{"formula": "Bi4V2O11", "sg": "Cm", "xc": "r2SCAN meta-GGA", "remark": "signs depend on the cell's orientation", "electrons' part of the Pockels coefficient (r33) [pm/V]": -1.17, "electrons' part of the Pockels coefficient (r11) [pm/V]": 0.51, "electrons' part of the Pockels coefficient (r62) [pm/V]": 0.78, "electrons' part of the Pockels coefficient (r23) [pm/V]": -0.75, "electrons' part of the Pockels coefficient (r51) [pm/V]": 0.44, "electrons' part of the Pockels coefficient (r42) [pm/V]": -0.78}
{"formula": "WSeS (tungsten sulfide selenide)", "sg": "P-6m2", "xc": "r²SCAN and r²SCAN+rVV10", "remark": "signs depend on the cell's orientation", "electrons' part of the Pockels coefficient (r22) [pm/V]": 0.25}